Lu6In3PN2 in C2/m; r²SCAN; average distance from the Lu site to its 3 nearest neighbors 2.456 Å
Lu₄S₂TeSeH₄ in C2/m; r²SCAN; average distance from the Lu site to its 3 nearest neighbors 2.156 Å
Lu₃H₃I₂ClBr₃ in Cm; r²SCAN+D3(BJ); average distance from the Lu site to its 3 nearest neighbors 2.169 Å